Task: estimate the RPBE ΔSCF on r²SCAN+rVV10 geometries result for a Mo atom (bonded to 8 C, and to 4 Co of the surface) of intact adsorbed Mo(C6H6)2 on bare Co(0001) (coverage 1.19 per nm²) (remark: its lab check passed, but had no case like this; partly dissociated, with a bond stretched by over 18%; its calibration, in a metal, may not carry over; about the mean of a spin-split line; less sure for a transition metal in a compound).
Answer: BE(Mo 3d5/2) relative to the Fermi edge with single-line experimental calibration 227.77 eV